First-principles data

ordered Hf₀.₅Zr₀.₅O₂ (Pc, No. 7), nearest-neighbor Y(Hf)–C(O) pair, alloy with ordered site occupancies, energetically preferred defect structure taken separately for each charge by HSE06 hybrid DFT (remark: the pair may not be bound; the supercell may bias an open shell's anisotropy; its two charges lie on unlike sites or axes; a charge isn't stable at this strain; not checked against measurements) => (-1/-2) charge transition level above the VBM at +2% biaxial strain in the (001) plane 3.151 eV